DFT results

Nd2B5 [C2/c] by DFT-r2SCAN → ρλ figure of merit along the worst transport axis 54.8 ×10⁻¹⁶ Ω m², spin polarisation of the current -1 %
Ni2TeSe [Amm2] by DFT-r2SCAN → ρλ figure of merit along the worst transport axis 29.2 ×10⁻¹⁶ Ω m²
Y2Sc3 [I4/mmm] by DFT-r2SCAN → ρλ figure of merit along the worst transport axis 58.4 ×10⁻¹⁶ Ω m²
InAu₂Te [P4/mmm, no. 123] by DFT-r2SCAN → ρλ figure of merit along the worst transport axis 11.8 ×10⁻¹⁶ Ω m²
Y₅Sb₄Se [I4/mmm, no. 139] by r²SCAN+rVV10 → ρλ figure of merit along the worst transport axis 47.8 ×10⁻¹⁶ Ω m²
Fe₃CaSi₂ [P6₃/mmc, no. 194] by DFT-r2SCAN → ρλ figure of merit along the worst transport axis 84.7 ×10⁻¹⁶ Ω m², spin polarisation of the current 43 %
Mg2TiZn6 [P6/mmm] by DFT-r2SCAN → ρλ figure of merit along the worst transport axis 16.2 ×10⁻¹⁶ Ω m², spin polarisation of the current -4 %
Zn₄Ag [Immm, no. 71] by DFT-r2SCAN → ρλ figure of merit along the worst transport axis 11.5 ×10⁻¹⁶ Ω m²
ZnMnCr₂N [Amm2, no. 38] by DFT-r2SCAN → ρλ figure of merit along the worst transport axis 58.9 ×10⁻¹⁶ Ω m²
AuPd₁₂Mg₃ [P4/mmm, no. 123] by DFT-r2SCAN → ρλ figure of merit along the worst transport axis 10.3 ×10⁻¹⁶ Ω m²
Sc2ZrRh5Ge2 [P4/mbm] by DFT-r2SCAN → ρλ figure of merit along the worst transport axis 86.4 ×10⁻¹⁶ Ω m²
Pt₃PdCaB [P6/mmm, no. 191] by DFT-r2SCAN → ρλ figure of merit along the worst transport axis 15.4 ×10⁻¹⁶ Ω m²
Cu₂Pt₉Mo [P4/mmm, no. 123] by DFT-r2SCAN → ρλ figure of merit along the worst transport axis 15.3 ×10⁻¹⁶ Ω m²
Ti₃ZrSb₂ [Pmc2₁, no. 26] by DFT-r2SCAN → ρλ figure of merit along the worst transport axis 41.1 ×10⁻¹⁶ Ω m²
ZnCoSrGe₂ [I4̄m2, no. 119] by DFT-r2SCAN → ρλ figure of merit along the worst transport axis 52.4 ×10⁻¹⁶ Ω m²
Al₃RhCa₂ [R3̄m, no. 166] by DFT-r2SCAN → ρλ figure of merit along the worst transport axis 15.9 ×10⁻¹⁶ Ω m²
Hf₄Se₅S [C2/m, no. 12] by DFT-r2SCAN → ρλ figure of merit along the worst transport axis 288 ×10⁻¹⁶ Ω m²
HfTiZn2 [P4/mmm] by DFT-r2SCAN → ρλ figure of merit along the worst transport axis 38.7 ×10⁻¹⁶ Ω m²
SnLa₄As₂S [P2/m, no. 10] by r²SCAN+rVV10 → ρλ figure of merit along the worst transport axis 105 ×10⁻¹⁶ Ω m²
RuFe₂Mn₂ [C2/m, no. 12] by DFT-r2SCAN → ρλ figure of merit along the worst transport axis 33.8 ×10⁻¹⁶ Ω m²
CoMnTa₄ [I422, no. 97] by DFT-r2SCAN → ρλ figure of merit along the worst transport axis 15.7 ×10⁻¹⁶ Ω m², spin polarisation of the current 17 %
SnPd₆Sr₂P [R3̄m, no. 166] by DFT-r2SCAN → ρλ figure of merit along the worst transport axis 32.3 ×10⁻¹⁶ Ω m²
MoTiAs₄ [Cm, no. 8] by DFT-r2SCAN → ρλ figure of merit along the worst transport axis 751 ×10⁻¹⁶ Ω m²
ScBa₅Se₆ [C2/m, no. 12] by r²SCAN+rVV10 → ρλ figure of merit along the worst transport axis 66.3 ×10⁻¹⁶ Ω m²
In₂Cu₄MnTi [P4/mmm, no. 123] by DFT-r2SCAN → ρλ figure of merit along the worst transport axis 17.3 ×10⁻¹⁶ Ω m², spin polarisation of the current -2 %
Ca2Mg3Ir [P63/mmc] by DFT-r2SCAN → ρλ figure of merit along the worst transport axis 17.8 ×10⁻¹⁶ Ω m²
Bi₃La₂Ca [Immm, no. 71] by r²SCAN+rVV10 → ρλ figure of merit along the worst transport axis 35.1 ×10⁻¹⁶ Ω m²
Mg5Pd2In5 [C2/m] by DFT-r2SCAN → ρλ figure of merit along the worst transport axis 20.9 ×10⁻¹⁶ Ω m²
Ag₅Mg₄La [P4/mmm, no. 123] by DFT-r2SCAN → ρλ figure of merit along the worst transport axis 17.0 ×10⁻¹⁶ Ω m²
WTi [P2₁/m, no. 11] by DFT-r2SCAN → ρλ figure of merit along the worst transport axis 20.5 ×10⁻¹⁶ Ω m²
Ga₅Au₂Mg₁₂ [C2/m, no. 12] by DFT-r2SCAN → ρλ figure of merit along the worst transport axis 27.4 ×10⁻¹⁶ Ω m²
Ir₅RhHf₆ [C2/m, no. 12] by DFT-r2SCAN → ρλ figure of merit along the worst transport axis 45.6 ×10⁻¹⁶ Ω m²